DFT results

hexagonal ZrTiCSe [P-6m2], neutral N_i center, 32-atom cell, chemical potentials of the pure elements / GGA-PBEsol / formation energy: 1.46 eV
orthorhombic GaAl3P3As [Amm2], neutral P_Ga center, 32-atom cell, chemical potentials of the pure elements / PET-MAD-S 1.6 (machine-learned potential) / formation energy: 2.33 eV
tetragonal Ta-Pd-Au compound Ta3Pd7Au2 [I4/mmm], neutral Vac_Ta center (next to 12 Pd), 24-atom cell, chemical potentials of the pure elements / GGA-PBEsol / formation energy: 3.59 eV
monoclinic Sr-Ca-Ag compound SrCa5Ag6 [P2/m], neutral Vac_Ag center (next to 6 Ag, 6 Ca and 2 Sr), 24-atom cell, chemical potentials of the pure elements / PET-MAD-S 1.6 (machine-learned potential) / formation energy: 0.68 eV
AuAlS2 [P42/m], neutral Au vacancy, 32-atom cell, from the pure elements / HSE06 (remark: doubtful: it includes the strain energy of another functional's geometry) / formation energy: 1.79 eV
monoclinic aluminum tantalum carbide (Al4Ta2C5) [C2/m], neutral Vac_Al center (4-fold site), 33-atom cell, chemical potentials of the pure elements / rev-vdW-DF2 (remark: doubtful: it includes the strain energy of another functional's geometry) / formation energy: 4.39 eV
orthorhombic Co2HfCSi [Cmcm], neutral C_i center, 30-atom cell, chemical potentials of the pure elements / r²SCAN / formation energy: 2.52 eV
rhombohedral ordered PbS0.75Se0.25 [R-3m], neutral Se_S center (site 2 of 2), 32-atom cell, chemical potentials of the pure elements / GGA-PBEsol / formation energy: 0.09 eV
tetragonal Ti-Rh-Co compound TiRhCo2 [P4/mmm], neutral Ti_Rh center, 32-atom cell, chemical potentials of the pure elements / r2SCAN+rVV10 (remark: doubtful: the cells may be in different spin or electronic states, so their differences needn't come from the stated change) / formation energy: 0.50 eV
monoclinic In4Al3As6Sb [Cm], neutral Vac_In center (site 1 of 4), 42-atom cell, chemical potentials of the pure elements / GGA-PBEsol (remark: doubtful) / formation energy: 3.14 eV
tetragonal palladium rhodium selenide (PdRh2Se4) [I41/amd], neutral Vac_Rh center, 28-atom cell, chemical potentials of the pure elements / HSE06 (remark: doubtful: it includes the strain energy of another functional's geometry) / formation energy: 3.41 eV
hexagonal Pd-Au-Ag compound Pd3Au3Ag [P63/m], neutral Ag_Pd center, 28-atom cell, chemical potentials of the pure elements / HSE06 (remark: doubtful: it includes the strain energy of another functional's geometry) / formation energy: -0.09 eV
monoclinic TiGe3O8 [P2/m], neutral Vac_Ti center, 48-atom cell, chemical potentials of the pure elements / LDA (remark: doubtful: it includes the strain energy of another functional's geometry) / formation energy: 15.90 eV
SnGeSi6 [P3m1], neutral Si vacancy (site 5 of 6), 32-atom cell, from the pure elements / LDA (remark: doubtful: it includes the strain energy of another functional's geometry) / formation energy: 2.49 eV
monoclinic W2Mo3S6Se4 [Cm], neutral Vac_W center (next to 3 S and 3 Se), 30-atom cell, chemical potentials of the pure elements / GGA-PBEsol (remark: doubtful: it includes the strain energy of another functional's geometry) / formation energy: 5.86 eV
Sn4GeSe10 [P-3m1], neutral Se vacancy (site 5 of 5), 45-atom cell, from the pure elements / r2SCAN+D3(BJ) / formation energy: 1.52 eV